We ran r2SCAN+rVV10 on a neutral S atom on Si's site in clean Si(001)-2×1, strained by +3.0% in its plane (2.51 nm² cell) (remark: a bare dimer is flat rather than buckled in some state; includes a rearrangement of the surface; on this stretched face a flat dimer may be lower; the reference's carrier lies at the surface, so it depends on that one's depth) and found that its average S–host bond length for S in the second atomic layer is 2.36 Å, its average S–host bond length, third atomic layer, between dimer rows is 2.37 Å and its average S bond length to host neighbours, layer 4 (under a dimer row) is 2.24 Å.